DFT results

1. SiO2 layer on the (001) surface of silicon, Si atom (bonded to 3 O at 1.62 to 1.64 Å and 1 Si at 2.57 Å; 1.3 Å from the defect's centre; 1.2 Å into the amorphous SiO2 from the interface) at an O vacancy (charge 0; 0.5 Å into the amorphous SiO2 from the interface) in a stack: HSE06 ΔSCF (remark: atoms' shifts narrowly missed their lab check; one small model of the interface; the frozen core made Si's shifts 12% too large in test molecules) core-level Si 2p binding-energy shift (relative to the same atom without the defect) -0.86 eV